According to DFT-LDA, Pd₂AuSi₄ (R3̄m, no. 166) has a density of states within about 0.4 eV of the Fermi energy of 0.310 states/eV per atom.
At the BEEF-vdW level, a Ge atom occupying an Al lattice site (site 2 of 3) in Ru₇CuAl₆ (P4/mmm, no. 123) (doped with 16.7% germanium) shows a density of states within about 0.4 eV of the Fermi energy of 0.839 states/eV per atom.